First-principles data

PdNi2InSb in No. 156 by mBEEF => E_f -0.33 eV/atom
Ti4NbCo5 in P4/mmm by AM05 (remark: doubtful: it includes the strain energy of another functional's geometry) => E_f -0.35 eV/atom